Calculated properties

Ti(N(CH3)2)4 adsorbed on Si-terminated C54-TiSi2(111) precovered with 8.8 Si per nm², 1.82 nm² cell; optB88-vdW//rev-vdW-DF2 (remark: the same calculation in rev-vdW-DF2 missed its lab check on clean surfaces; the search may have missed a lower arrangement of the layer; it binds differently on the clean surface); coverage-induced change in adsorption energy from the clean surface (positive if weaker): 0.18 eV
Zn(C2H5)2 adsorbed on Mo(110) precovered with 3.6 C2H5 per nm², 1.12 nm² cell; rev-vdW-DF2 (remark: this method missed its lab check on clean surfaces; the layer rearranges into a higher form than its reference, and a lower one may exist; an adsorbed state may be short-lived; it may split as it lands); coverage-induced change in adsorption energy from the clean surface (positive if weaker): 0.48 eV
atomic Cl adsorbed on Ni/Si-terminated NiSi(111) precovered with 1.9 (Cp) per nm², 1.54 nm² cell; r²SCAN+rVV10//rev-vdW-DF2 (remark: the same calculation in rev-vdW-DF2 missed its lab check on clean surfaces; the clean surface's cell may differ in width); coverage-induced change in adsorption energy from the clean surface (positive if weaker): -0.14 eV
CO2 on the (0001) surface of ruthenium precovered with 11.8 oxygen atoms per nm², 1.02 nm² surface supercell; r²SCAN+rVV10//rev-vdW-DF2 (remark: the same calculation in rev-vdW-DF2 missed its lab check on clean surfaces; it binds differently on the clean surface); coverage-induced change in adsorption energy from the clean surface (positive if weaker): 0.45 eV
H2 on EtCp-precovered Ir(111) (1.2 EtCp/nm²), 1.61 nm² surface supercell; optB88-vdW//rev-vdW-DF2 (remark: the same calculation in rev-vdW-DF2 missed its lab check on clean surfaces; the clean surface's cell may differ in width); coverage-induced change in adsorption energy from the clean surface (positive if weaker): -0.05 eV
Rh(cyclo[C(CHCH3)CHCHCHCH]) adsorbed on Rh(111) precovered with 4.0 N per nm², 1.01 nm² surface supercell; optB88-vdW//rev-vdW-DF2 (remark: the same calculation in rev-vdW-DF2 missed its lab check on clean surfaces; it binds differently on the clean surface); coverage-induced change in adsorption energy from the clean surface (positive if weaker): 0.01 eV
CO2 adsorbed on the CO-precovered (8.5 nm⁻²), Al/Ni-terminated NiAl(110) surface, 0.94 nm² surface supercell; optB88-vdW//rev-vdW-DF2 (remark: the same calculation in rev-vdW-DF2 missed its lab check on clean surfaces; it binds differently on the clean surface); coverage-induced change in adsorption energy from the clean surface (positive if weaker): 0.46 eV
Cu(acac)2 adsorbed on Al-terminated θ-CuAl2(001) precovered with 10.9 O per nm², 1.83 nm² cell, acac: acetylacetonate; RPBE//rev-vdW-DF2 (remark: the same calculation in rev-vdW-DF2 missed its lab check on clean surfaces; the surface itself rearranges; the layer rearranges into a lower form than its reference; an adsorbed state may be short-lived; it may split as it lands; a bond is so stretched that an adsorbate may be little more than its pieces; it binds differently on the clean surface); coverage-induced change in adsorption energy from the clean surface (positive if weaker): 0.32 eV